crystal	symmetry	system	method	directionally averaged hole effective mass (harmonic mean) [m₀]
Hf$_{2}$Zr$_{2}$S$_{5}$Se$_{3}$	Cm	atomically thin sheet, 1-layer	r2SCAN	0.221